formula	symmetry	method	density of states effective mass for electrons [m0]	effective density of states in the conduction band at room temperature [cm^-3]	energy separation to the next conduction band [eV]	effective mass (holes) [m0]	effective hole mass for density of states calculations [m0]	hole effective density of states (Nv) at room temperature [cm^-3]
Ca2Al2Sn2O9	Pbcn	r²SCAN	0.40	6.4e+18	0.58	5.9	7.3	4.9e+20
lanthanum titanium oxide La2Ti3O9	P2_1, monoclinic	r²SCAN	7.1	4.8e+20	0.28	9.2	9.4	7.3e+20